Calculated properties

With finite-field PBEsol, we obtain for those unreacted O-H bonds that were held in place (4 per cell) around the step O-Ru(C5H5)* + H2O + H2O → O-Ru(OH)* + CpH + H2O (earlier: RuCp2 binds at O-H and loses Cp as CpH) on hydroxylated α-cristobalite SiO2(101) (single silanols, 4.9 OH/nm²) (1.6 nm² cell) (remark: not checked against measurements; the product may have lower forms; each bond is taken as a local mode) an integrated molar absorption coefficient summed over their IR stretching bands (after the step, field normal to the surface) of 24 km/mol. With finite-field PBEsol, we obtain for those unreacted O-H bonds that were held in place (4 per cell) around the step O-H* + MoO2Cl2 → O-MoO2Cl* + HCl on silicon (111) surface terminated with one OH group per outermost atom (1.2 nm² cell) (remark: not checked against measurements; an idealized termination; each bond is taken as a local mode) a total IR intensity of their stretching modes before the reaction step (electric field normal to the surface) of 51 km/mol.